Calculated properties

PW91 predicts that KNa3 [Fm-3m] (remark: doubtful: it includes the strain energy of another functional's geometry) has an alloy formation energy referenced to the Im-3m phases of sodium and potassium of 20.98 meV/atom. DFT (PBEsol) gives ordered K₀.₅Na₀.₅ [Pm-3m] (remark: doubtful: it includes the strain energy of another functional's geometry) an alloy formation energy referenced to the Im-3m phases of sodium and potassium of 18.20 meV/atom.